First-principles data

With DFT-r2SCAN, we obtain for an O atom (neighbours Zn at 2.05 Å (which has 4 O), In at 2.06 Å (5 O), In at 2.10 Å (4 O), Zn at 2.16 Å (5 O); 3.43 Å from the defect) at an O vacancy holding one H (charge 0; as H on metal; the missing O was bonded to 2 In and 1 Ga; nearest metals In at 1.9 Å, Ga at 2.0 Å, In at 2.2 Å, Zn at 3.9 Å and Zn at 3.9 Å) in InGaZnO4 (amorphous, low density, 5.53 g/cm³) (remark: not checked against measurements; a learned potential made the glass; this form is never the stable one in HSE06) an isotropic ¹⁷O hyperfine constant a_iso of -44.6 MHz, a smallest-magnitude principal value of the ¹⁷O hyperfine tensor of -33.5 MHz, an intermediate-magnitude principal value of the ¹⁷O hyperfine tensor of -33.6 MHz and a largest-magnitude principal value of the ¹⁷O hyperfine tensor of -66.6 MHz.